B2 PdAl (Pm-3m, no. 221) ((001)-plane biaxial strain: +1.2%) was studied in EAM (force field), where its minimum optical phonon frequency ω_min at the Γ point (imaginary modes negative) equals 204.0 1/cm.
Within PBEsol, ordered Sn0.25Ge0.125Si0.625 (P3m1, no. 156) is found to have a minimum optical phonon frequency ω_min at the Γ point (imaginary modes negative) of 44.71 1/cm.
Within PBEsol, Ba2Au (P-3m1, no. 164) (strained +3% in shear between [11-20] and [0001]) is found to have a minimum optical phonon frequency ω_min at the Γ point (imaginary modes negative) of 60.87 1/cm.
BeZn4SeTe4 (Imm2, no. 44) ((100)-plane biaxial strain: +1.5%) was studied in r2SCAN, where its minimum optical phonon frequency ω_min at the Γ point (imaginary modes negative) equals 46.09 1/cm, its direction-averaged optical dielectric constant equals 7.415 and its orientationally averaged refractive index in the long-wavelength limit equals 2.723.
Ba3Ga3Ge2SbO14 (P321, no. 150) was studied in HSE06, where its minimum optical phonon frequency ω_min at the Γ point (imaginary modes negative) equals 74.42 1/cm.
KTaAs2 (I-42d, no. 122) ((001)-plane biaxial strain: +1.6%, cell clamped out of plane) was studied in PBEsol, where its minimum optical phonon frequency ω_min at the Γ point (imaginary modes negative) equals 20.32 1/cm.
Within PET-OMAD-S (machine-learned potential), TiTaV2Ge2 (P4mm, no. 99) is found to have a minimum optical phonon frequency ω_min at the Γ point (imaginary modes negative) of 96.83 1/cm.
Within r2SCAN, Sr2FeAuP2 (P-6m2) (remark: not the ground state; doubtful) is found to have a minimum optical phonon frequency ω_min at the Γ point (imaginary modes negative) of 73.10 1/cm.